Calculations on V8MoW3Ni4 (I4/mmm) with HSE06 hybrid DFT yield a calculated energy gap of 0.0 eV.

Calculations on Ti3Ni4Ge2Si2 (Immm) with DFT (PBEsol) yield an E_f of -0.8 eV/atom.

With HSE06 hybrid DFT, we obtain for MgZnS2 (P3m1) a unit-cell parameter a of 3.924 Å, a unit-cell edge length c of 6.389 Å, a volumetric mass density of 2.997 g cm⁻³, a nearest-neighbor distance averaged over all atoms of 2.375 Å and a shortest nearest-neighbor distance of 2.351 Å.

With HSEsol, we obtain for SrPdAl3 (I4mm) a D(E) averaged from about 0.2 eV below to about 0.2 eV above EF of 0.374 states/eV per atom.